compound & space group & functional & remark & E_f [eV per atom] \\
\hline
Ir2P2TeS & P21, No. 4 & LDA & - & -0.65 \\
Tl2PdHgF6 & C2/m, No. 12 & SevenNet-l3i5 (machine-learned potential) & - & -1.56 \\
Fe4Ir & I4/m, No. 87 & vdW-DF-C09 & doubtful: it includes the strain energy of another functional's geometry & 0.00 \\
Cu4Si & I-42m, No. 121 & SOGGA & doubtful: it includes the strain energy of another functional's geometry & 0.06 \\
Zr2Ge & P4/nmm & HSE06 & - & -0.74 \\
WMoRh2 & P4/mmm & HSE06 & - & -0.22 \\
Sr2IrNi2 & Immm, No. 71 & AM05 & - & -0.05 \\
MgAgVO4 & I-4, No. 82 & HSE06 & - & -2.11 \\